Computed values

| compound | space group | functional | remark | energy of mixing from VO2 and NbO2 in the Pnma structure [meV/atom] |
|---|---|---|---|---|
| Nb3O8V | Pm, no. 6 | hybrid DFT (HSE06) | doubtful: it includes the strain energy of another functional's geometry | -106.6 |